compound & symmetry & case & method & result \\
\hline
barium yttrium oxide & Pnma & - & r2SCAN meta-GGA & Wulff-averaged surface energy 1.08 J/m^2; area fraction of the dominant facet family in the Wulff shape 26 %; flatness of the equilibrium crystal habit 1.05; elongation of the equilibrium morphology 1.11; equilibrium morphology sphericity 0.92; energy of formation of a 5 nm nanocrystal -3.449 eV per atom \\
F20Mo3Na2 & P-3 & (0001) surface & r2SCAN+U+rVV10 & depth of the valence band maximum below the vacuum level in semilocal DFT 10.56 eV; semilocal electron affinity χ = E_vac − EC 7.99 eV \\